bare Ru(10-10) surface, ordered monolayer of the carboxylic acid C9H18O2 (R-COOH → RCOO* + ½ H2, R = octyl), 4.36 molecules/nm², 1 per cell; rev-vdW-DF2 (remark: this kind of calculation missed its lab check; such changes were mostly too negative); change in work function on coating -1.41 eV
amorphous In-Ga oxide (In:Ga = 1:2), H atom (neighbours Ga at 1.63 Å (which has 3 O), In at 2.22 Å (4 O), In at 2.31 Å (5 O); nearest O at 2.68 and 2.71 Å) at an O vacancy holding one H (charge +1; as H on metal; the missing O was bonded to 2 In and 2 Ga; nearest metals Ga at 1.9 Å, In at 2.1 Å, In at 2.3 Å, Ga at 2.5 Å and Ga at 3.7 Å); LAK on r2SCAN geometries (remark: such values missed their lab check, which had only other elements; a learned potential made the glass; the structure isn't a minimum in HSE06); quadrupole coupling C_Q of ²H 0.066 MHz; field-gradient asymmetry η 0.33
YAl3N4 (Cm), Au_i center, ordered alloy; DFT (r2SCAN) (remark: this charge state isn't settled); distance from the Au atom to its nearest neighbour, N (charge +3) 2.03 Å; distance from the Au atom to its nearest neighbour, N (charge +1) 1.96 Å
rearranged form of amorphous InGaZnO4 with OH, then modified (OH replaced by Cl: 5.2 per nm²), recoil ejection of GaCl from the surface, kick along the outward normal to the group GaCl as a whole with ligands that it shared with its neighbours, which has 3 Ga-O and 1 Cl-In bonds to the surface and whose Ga lies 3.27 Å below the highest atom, 1.16 nm² cell at 0 K; r2SCAN+rVV10 on r2SCAN geometries (remark: not checked against measurements; a learned potential made the glass); frozen-atom removal energy (to take neutral GaCl far away with every atom frozen) 9.02 eV
C (Fd-3m), Pt on C's site, charge +1, spin 1/2, about C3v symmetry, nucleus: C with 4 C at 1.52 to 1.55 Å, 2.26 Å from the atom with the most spin, mean of 3 alike; DD-PBE0 on HSE06 geometries; isotropic ¹³C hyperfine coupling a 33.5 MHz; axial ¹³C hyperfine coupling b (A∥ = a + 2b) 3.75 MHz; net spin on the atom (in its Voronoi cell) 0.031 electrons
amorphous In-Zn-O with In:Zn = 5:1, O atom (neighbours Zn at 2.06 Å (which has 5 O), In at 2.07 Å (5 O), In at 2.13 Å (5 O), In at 2.52 Å (4 O); 3.06 Å from the defect) at an O vacancy holding one H (charge -1; as H on metal; the missing O was bonded to 4 In; nearest metals In at 1.9 Å, In at 2.0 Å, In at 2.3 Å, In at 2.9 Å and Zn at 3.7 Å); HSE06 ΔSCF on r2SCAN geometries (remark: not checked against measurements; a learned potential made the glass; it may ionize in a larger cell; metals trap two of the electrons, and in HSE06 such forms are almost never as stable as charge +1; without the cell's charged background, about 0.2 eV higher per unit of positive charge); core-level O 1s binding-energy shift (relative to its element's mean in the defect-free film) -0.43 eV
ordered In0.25Al0.75P (P-43m), Au_i center, ordered alloy; r2SCAN with HSE06 band edges (remark: a lower state may be missing); zero phonon line (hole capture at charge 0) 1.78 eV; relaxation energy (hole capture at charge 0) 0.45 eV; mean phonon energy (hole capture at charge 0) 28 meV; lower bound on the Huang Rhys factor (hole capture at charge 0) 16.2; classical barrier to nonradiative capture (hole capture at charge 0) 0.96 eV; emission width at 300 K (hole capture at charge 0) 0.38 eV
α-AlF3(01-12) at its sixfold-coordinated site, reaction Al* + F* + CH3SH(g) → Al(SCH3)* + HF(g) at a top Al atom (originally bonded to 6 F), surface area of 1.92 nm² per cell; r2SCAN+rVV10 (remark: not checked against measurements); reaction energy of the ligand's uptake 0.79 eV
aqueous-phase scission of the scandium–nitrogen bond in Sc(OH)2(H2O)-NHSc(OH)2(H2O) (a molecular model for ScN) by the OH⁻ ion, 3 extra explicit H2O, [etchant] = 1 M, hydrolysis pathway; ωB97M-V/C-PCM//B3LYP-D4 (remark: this method missed its lab check; includes the metal's uptake of water; the metal may hold too few waters; forms with a further bridge, which can be much lower, were left out); Gibbs energy of the product complex relative to the separated reactants (25 °C) -174.4 kJ/mol
substitutional defect Sb_Se in an unsupported 1T-SnSe2 sheet one monolayer thick; dielectric-dependent range-separated hybrid r2SCAN (remark: the defect holds the carrier little better than the perfect sheet does; the same atoms are lower as another defect; such values missed their lab check); transition level above valence band (+2/+1) 0.04 eV; transition level below conduction band (+2/+1) 2.32 eV; transition level relative to the vacuum level (+2/+1) -7.01 eV
Cu substituting for Si at the Σ3 (111)[1-10] symmetric tilt grain boundary in fluorite NiSi2, substituting on the most compressed Si site, one solute atom per 0.88 nm²; DFT (r2SCAN) (remark: not checked against measurements); segregation energy from a substitutional site in bulk NiSi2 (negative if bound) 1.57 eV
the reaction SiH3Cl* → SiH2Cl* + H* on Ni/Si-terminated NiSi(111) precovered with 1.9 Me-amd per nm², 1.54 nm² cell, Me-amd: N,N'-dimethylacetamidinate; rev-vdW-DF2 (remark: this method missed its lab check on clean surfaces' barriers; the layer rearranges into a higher form than its reference, and a lower one may exist; the search may have missed a lower arrangement of the layer; the barrier may be too low, as DFT didn't follow the whole path; getting through the layer probably has a higher barrier; the clean surface's cell may differ in width; the clean surface's value is doubtful; it binds differently on the clean surface); energy of the transition state less that on the clean surface, both relative to the gas -0.17 eV